DFT results

[transition-state theory on HSE06-D3(BJ)//r2SCAN+rVV10] a-SiO₂ with a surface fluorine concentration of 4.1 at./nm², etch step (*O)SiF3 + ClF3(g) → *OClF2 + SiF4(g) (ClF3 breaking the last Si-O back bond; once the site has reacted with 1 HF), at the Si that starts bonded to F at 1.56, F at 1.57, F at 1.57 and O at 1.61 Å, whose 1.61 Å bond breaks, 1.45 nm² cell (remark: r2SCAN+rVV10 missed its lab check on barriers; a lower path may exist; one patch of a glass that a learned potential made; one site of one small amorphous model; the surface is metastable, as it has a lower form): log₁₀ of the barrier-crossing rate (s⁻¹ per free site) from the gas phase at 25 °C and 1 Torr = -8.5, log₁₀ of the barrier-crossing rate (s⁻¹ per free site) from the gas phase at 250 °C and 1 Torr = -4.8, log₁₀ of the barrier-crossing rate (s⁻¹ per free site) from the gas phase at 600 °C and 1 Torr = -2.7, log10(k/s⁻¹) for barrier crossing from the adsorbed state at 25 °C = 0.6, log10(k/s⁻¹) for barrier crossing from the adsorbed state at 250 °C = 5.0
[transition-state theory on HSE06-D3(BJ)//r2SCAN+rVV10] mono-F-terminated Si(100)-(2×1) (one F bonded to each dimer atom), etch step (*Ge)(*Si)SiF2 + HF(g) → (*Si)SiF3 + *GeH (HF breaking the Si-Ge back bond; once the site has reacted with 1 F2; Ge in place of one of the site's Si neighbours), 1.18 nm² cell (remark: r2SCAN+rVV10 missed its lab check on barriers): log10 r (r in s⁻¹ per free site) from the gas phase at 1 Torr, 25 °C = -16.7, log10 r (r in s⁻¹ per free site) from the gas phase at 1 Torr, 250 °C = -8.4, log10 r (r in s⁻¹ per free site) from the gas phase at 1 Torr, 600 °C = -3.9, log10(k/s⁻¹) from the adsorbed state at 25 °C = -10.8, log10(k/s⁻¹) from the adsorbed state at 250 °C = -1.0
[transition-state theory on HSE06-D3(BJ)//r2SCAN+rVV10] Si0.5Ge0.5(100), with OH on each dimer's Si and H on its Ge, on alternate sides of the row, etch step (*Ge)(*GeH)(*Si)Si(OH) + HCl(g) → (*Ge)(*GeH)(*Si)SiCl + H2O(g) (HCl replacing OH), at the Si that starts bonded to O at 1.66, Si at 2.36, Ge at 2.40 and Ge at 2.47 Å, whose 1.66 Å bond breaks, 1.22 nm² cell (remark: r2SCAN+rVV10 missed its lab check on barriers; one random arrangement of the alloy): log₁₀ of the barrier-crossing rate (s⁻¹ per free site) from the gas phase at 25 °C and 1 Torr = -5.6, log₁₀ of the barrier-crossing rate (s⁻¹ per free site) from the gas phase at 250 °C and 1 Torr = -2.3, log₁₀ of the barrier-crossing rate (s⁻¹ per free site) from the gas phase at 600 °C and 1 Torr = -0.5, log10(k/s⁻¹) for barrier crossing from the adsorbed state at 25 °C = -3.0, log10(k/s⁻¹) for barrier crossing from the adsorbed state at 250 °C = 3.5, log10(k/s⁻¹) for barrier crossing from the adsorbed state at 600 °C = 6.9